r2SCAN ΔSCF on r2SCAN+rVV10 geometries predicts that an O atom (in C3H9O3Si; bonded to 2 O) of the adsorbed product of the step O-SiMe3* + O3 → O-SiMe2(OOOMe)* (earlier: SiMe3(NMe2) binds at O-H and loses NMe2 as HNMe2) on low-cristobalite SiO₂ (101) facet terminated by single silanols at 4.9/nm² (coverage 0.61 per nm²) (remark: not checked against measurements; the product may have lower forms; less sure, as electrons probably drifted into a level that the hole pulls down) has a core-level O 1s binding-energy shift (relative to O bonded to 2 O in gaseous O3) of -6.30 eV and a final-state (screening) part of the O 1s shift (relative to O bonded to 2 O in gaseous O3) of -2.31 eV.
LAK ΔSCF on r2SCAN geometries gives an O atom (neighbours Ga at 1.84 Å (which has 4 O), Ga at 1.86 Å (4 O), Zn at 1.91 Å (4 O)) in amorphous Ga-Zn mixed oxide with a molar Ga-to-Zn ratio of 2:1 (defect-free, quenched sample 1) (remark: not checked against measurements; a learned potential made the glass) an EB(O 1s) − ⟨EB(O 1s, defect-free film)⟩ of 0.31 eV.
HSE06 ΔSCF on r2SCAN geometries gives an O atom (of a hydroxyl; neighbours Ga at 1.86 Å (which has 4 O); H at 0.974 Å; 0.97 Å from the defect) at interstitial H (charge -1; as a hydroxyl; nearest metals Ga at 2.2 Å, Ga at 2.3 Å, Ga at 2.6 Å, Zn at 2.7 Å and Ga at 2.8 Å) in amorphous InGaZnO₄ generated with a cooling rate of 270 K/ps (remark: a learned potential made the glass; metals trap two of the electrons, and in HSE06 such forms are almost never as stable as charge +1; includes a lasting rearrangement of the glass; without the cell's charged background, about 0.2 eV higher per unit of positive charge) an EB(O 1s) − ⟨EB(O 1s, defect-free film)⟩ of 1.01 eV.
RPBE ΔSCF on r2SCAN+rVV10 geometries predicts that an O atom (bonded to 2 Si and Ni of the surface) of reacted O3 (split into O (on Si) and 2 × O (on Ni and Si)) on bare NiSi(010), in the setting Pnma, whose b is the shortest axis (coverage 0.89 per nm²) (remark: not checked against measurements; the thin slab distorts; the surface is metastable, as it has a lower form; other products may be lower) has a core-level O 1s binding-energy shift (relative to O bonded to 2 O in gaseous O3, after adding the adsorbate-free surface's work function) of -11.47 eV.